## orthorhombic ordered Zr1.5Ti1.5Au in No. 25, neutral missing gold atom (VAu) (site 1 of 2), supercell of 32 atoms
HISS results
DOS near EF (about ±0.4 eV): 0.582 states/eV per atom

## tetragonal TaNi in No. 129, molybdenum-on-tantalum substitution (MoTa), 1 out of 16
optB88-vdW results
DOS near EF (about ±0.4 eV): 0.609 states/eV per atom

## monoclinic Mo2SnSe6 in No. 8, neutral selenium on the molybdenum site (SeMo) (site 2 of 2), supercell of 27 atoms
r²SCAN+rVV10 results
remark: doubtful: the cells may differ in a second way, such as a distortion that only some of them made, so their differences needn't come from the stated change
DOS near EF (about ±0.4 eV): 0.281 states/eV per atom

## hexagonal SrAgSi in No. 194, calcium-on-strontium substitution (CaSr), 1 out of 8
GGA-PBEsol results
DOS near EF (about ±0.4 eV): 0.703 states/eV per atom

## tetragonal NiAl5 in No. 140, neutral aluminum on the nickel site (AlNi), supercell of 48 atoms
TM results
DOS near EF (about ±0.4 eV): 0.299 states/eV per atom

## tetragonal CaCo2SiGe in No. 107, indium-on-germanium substitution (InGe), 20% In-doped
r²SCAN+rVV10 results
DOS near EF (about ±0.4 eV): 0.447 states/eV per atom

## ScS in P63/mmc, (11-20) surface, 9.0 Å film
HSE06 hybrid DFT results
DOS near EF (about ±0.4 eV): 0.453 states/eV per atom

## FeRh4ZnPb2 in P4/mmm
optB88-vdW results
DOS near EF (about ±0.4 eV): 0.680 states/eV per atom
spin polarization near the Fermi level: -50.13 %
maximum local spin moment: 3.024 μB

## triclinic Pt2Au13 in No. 2
GGA-PBEsol results
DOS near EF (about ±0.4 eV): 0.318 states/eV per atom

## Co2ZnGe in P4/mmm, Pd substituting for Co, 1 in 16
r2SCAN meta-GGA results
remark: doubtful: the cells may be in different spin or electronic states, so their differences needn't come from the stated change
DOS near EF (about ±0.4 eV): 0.484 states/eV per atom

## orthorhombic Pd14ZnAs in No. 38, rhodium-on-palladium substitution (RhPd) (site 1 of 7), 1 out of 28
HSE06 hybrid DFT results
DOS near EF (about ±0.4 eV): 0.696 states/eV per atom

## orthorhombic distrontium cuprate in No. 71, hafnium-on-copper substitution (HfCu), 1 out of 5
TM results
DOS near EF (about ±0.4 eV): 0.241 states/eV per atom

## WB in C2/c, Pb substituting for W, 1 in 14
GAM results
DOS near EF (about ±0.4 eV): 0.401 states/eV per atom

## AgCu4Zn8 in C2/m, neutral Zn vacancy (site 3 of 4), 26-atom cell
GGA-PBEsol results
DOS near EF (about ±0.4 eV): 0.270 states/eV per atom

## Ta2NbWC3 in R3m, Cr substituting for Nb, 1 in 4
r2SCAN meta-GGA results
DOS near EF (about ±0.4 eV): 0.379 states/eV per atom
spin polarization near the Fermi level: 4.62 %
cell spin magnetic moment: 1.814 μB
maximum local spin moment: 2.190 μB

## trigonal NbSnS3Se in No. 156
r²SCAN-L results
DOS near EF (about ±0.4 eV): 0.351 states/eV per atom

## Ta3W3Mo2 in Amm2, Nb substituting for Ta (next to 2 Mo, 2 Ta and 4 W), 1 in 12
GGA-PBEsol results
DOS near EF (about ±0.4 eV): 0.554 states/eV per atom

## rhombohedral AgTlO2 in No. 166, gold-on-silver substitution (AuAg), 25% Au-doped
HSE06 hybrid DFT results
DOS near EF (about ±0.4 eV): 0.042 states/eV per atom

## orthorhombic ordered Hf1.5Zr0.5Co in No. 26, gold-on-cobalt substitution (AuCo) (next to 5 Hf and 2 Zr), 1 out of 8
DFT-LDA results
DOS near EF (about ±0.4 eV): 0.794 states/eV per atom

## tetragonal TiNb2Mo3 in No. 123
r2SCAN meta-GGA results
DOS near EF (about ±0.4 eV): 1.027 states/eV per atom

## cubic Ti4Ni2O in No. 227
HSE06 hybrid DFT results
DOS near EF (about ±0.4 eV): 0.395 states/eV per atom
spin polarization near the Fermi level: 25.72 %
maximum local spin moment: 0.559 μB

## 4Hc-tantalum diselenide in No. 186
rev-vdW-DF2 results
DOS near EF (about ±0.4 eV): 0.669 states/eV per atom

## AlB2-type vanadium diboride in No. 191, hafnium-on-vanadium substitution (Hf_V), 1 out of 8
r²SCAN+SOC results
DOS near EF (about ±0.4 eV): 0.380 states/eV per atom

## tetragonal Hf2ZrRh in No. 123, neutral hafnium on the rhodium site (HfRh), supercell of 32 atoms
r²SCAN+SOC results
DOS near EF (about ±0.4 eV): 1.012 states/eV per atom

## Co25Pb2 in Immm, close pair
HSE06 hybrid DFT results
remark: doubtful: the cells may be in different spin or electronic states, so their differences needn't come from the stated change
DOS near EF (about ±0.4 eV): 0.260 states/eV per atom
spin polarization near the Fermi level: -6.06 %
cell spin magnetic moment: 46.48 μB
maximum local spin moment: 2.170 μB

## tetragonal ordered RuGe0.125Si0.875 in No. 123
r2SCAN meta-GGA results
DOS near EF (about ±0.4 eV): 0.152 states/eV per atom

## tetragonal yttrium disilicide, tantalum-on-yttrium substitution (TaY), 1 out of 10
HSE12s results
DOS near EF (about ±0.4 eV): 0.360 states/eV per atom

## cubic NbRhCo4 in No. 216
GGA-PBEsol results
DOS near EF (about ±0.4 eV): 1.339 states/eV per atom
spin polarization near the Fermi level: -52.18 %
maximum local spin moment: 1.398 μB

## trigonal Ni3Ga2Al in No. 164
r²SCAN+SOC results
DOS near EF (about ±0.4 eV): 0.433 states/eV per atom

## tetragonal Mg5AgZn2 in No. 140
HSE03 results
DOS near EF (about ±0.4 eV): 0.279 states/eV per atom

## rhombohedral La3RuIn in No. 161
DFT-LDA results
DOS near EF (about ±0.4 eV): 0.863 states/eV per atom

## tetragonal Sc2VRh5B2 in No. 127, zirconium-on-vanadium substitution (Zr_V), 1 out of 4
rev-vdW-DF2+SOC results
DOS near EF (about ±0.4 eV): 0.537 states/eV per atom
cell spin magnetic moment: 2.442 μB
maximum local spin moment: 0.927 μB
magnitude of the largest atomic orbital magnetic moment: 0.032 μB